First-principles data

InGaZnO4 in the amorphous phase, Zn atom (bonded to 4 O; 3.92 Å from the defect) at an O vacancy holding one H (charge +1; as H on metal; the missing O was bonded to 1 In, 1 Ga and 2 Zn; nearest metals Ga at 2.0 Å, Zn at 2.2 Å, Zn at 2.4 Å, In at 3.0 Å and Ga at 3.1 Å)
functional: HSE06 on r2SCAN geometries
remark: such values missed their lab check; a learned potential made the glass
quadrupole coupling C_Q of ⁶⁷Zn: 28.4 MHz